Calculated properties

- adsorbate-free GaN(101̄0), neutral Al atom on Ga's site, cell cross-section 1.32 nm² parallel to the surface: HSE06-D3(BJ)//r²SCAN+rVV10 (remark: r2SCAN+rVV10 missed its lab check) total-energy difference E_surface layer − E_6th layer 0.37 eV, segregation energy from the 6th to the 2nd atomic layer, negative if favorable -0.09 eV, ΔE_seg from layer 6 to layer 3, negative when the atom prefers layer 3 0.04 eV, ΔE_seg (L6 → L4), <0 favourable 0.00 eV